DFT results

1. trigonal BeMnCaP2 (#164): r²SCAN shear modulus G 51 GPa, Young's modulus (Y) 125 GPa
2. tetragonal Ti8GaN4 (#87): r²SCAN shear modulus G 74 GPa, Young's modulus (Y) 196 GPa
3. ZnFeMoO4 (Imma): r²SCAN+U shear modulus G 57 GPa, Young's modulus (Y) 154 GPa
4. As3F (P-3): r²SCAN+rVV10 shear modulus G 13 GPa, Young's modulus (Y) 33 GPa
5. tetragonal Al4CuNi3 (#123): r²SCAN shear modulus G 79 GPa, Young's modulus (Y) 205 GPa
6. orthorhombic Au2Pd (#71): r²SCAN shear modulus G 35 GPa, Young's modulus (Y) 99 GPa
7. rhombohedral Ni24Mn3Ge5 (#166): r²SCAN shear modulus G 96 GPa, Young's modulus (Y) 249 GPa
8. SrLaFeWO6 (P21/m): r²SCAN+U shear modulus G 60 GPa, Young's modulus (Y) 157 GPa